Calculated properties

According to DFT (PBEsol), a (110) slab of Sc₂CoAs in Amm2 (7.8 Å thick) has an ionization potential (IP) of 3.59 eV.
According to DFT (PBEsol), a (100) slab of Sc₅AsTe₅ in C2/m (12.0 Å thick) has a mean density of states in a window of roughly ±0.2 eV centred on E_F of 0.578 states/eV per atom.
At the r2SCAN meta-GGA level, a (010) slab of Ca₂YAu₂AgIn₃ in Amm2 (13.5 Å thick) shows a mean nearest-neighbour distance of 2.917 angstrom, a slab thickness between the outermost nuclei of 12.16 angstrom and a shortest interatomic distance d_min of 2.825 angstrom.
According to r²SCAN+SOC, a (110) slab of Hf₂PdCu in P4/mmm (6.9 Å thick) has a mean density of states in a window of roughly ±0.2 eV centred on E_F of 1.267 states/eV per atom.
At the r2SCAN meta-GGA level, a Se-for-Cl substitution (Se_Cl) (site 1 of 2) in Cs₄AuHCl₂ in P2/m (on 1 of 8 sublattice sites) shows a computed largest eigenvalue gap in the neighborhood of the Fermi level of 2.440 eV and a computed E_LUMO − E_HOMO of 0.188 eV.
At the DFT (PBEsol) level, the (11-20) surface of HfTaB4 in P6/mmm (4.7 Å film) shows a surface energy σ of 3.44 J m-2.
At the HISS level, a (110) slab of Zr₄CrZn₃ in P4/mmm (9.3 Å thick) shows a computed VBM–CBM gap of 0.00 eV.
According to PET-OMAD-S (machine-learned potential), a neutral Zn antisite on the Ge site (Zn_Ge) (site 1 of 2) in Zn₃In₂Ge₃N₈ in Cmm2 (relative to the pure elements, supercell of 32 atoms) has an E_form of 0.20 eV.
According to BEEF-vdW, neutral B at an interstitial site (Bᵢ) in Ta₂WSe₄Te₂ in P3m1 (simulation box of 36 atoms) (remark: doubtful: the cells may differ in a second way, such as a distortion that only some of them made, so their differences needn't come from the stated change) has a mean density of states in a window of roughly ±0.4 eV centred on E_F of 0.473 states/eV per atom.
At the DFT-LDA level, a (112̄0) slab of Rb₂LiIrH₆ in P3̄m1 (8.9 Å thick) shows an electron affinity χ of 1.99 eV.
At the HSE12 level, NbW₃C₄ in Fmm2 shows a mean density of states in a window of roughly ±0.4 eV centred on E_F of 0.269 states/eV per atom.
At the r²SCAN+SOC level, La3YZn3Ga in R3m shows a mean density of states in a window of roughly ±0.4 eV centred on E_F of 0.868 states/eV per atom.
According to r2SCAN meta-GGA, Hf₅Se₈ in C2/m has a ΔH_f of -1.48 eV/atom.
At the mTASK level, ordered W₀.₅Mo₀.₅S₀.₅Te₁.₅ in P2₁/m shows a hole conductivity effective mass (directional harmonic mean) of 1.658 m_0.
According to HSE06 hybrid DFT, MgLaCuZn in F4̄3m has a computed VBM–CBM gap of 0.00 eV.
At the optB88-vdW level, Au3Cu2 in C2/m (remark: doubtful: it includes the strain energy of another functional's geometry) shows a ΔH_f of -0.03 eV/atom.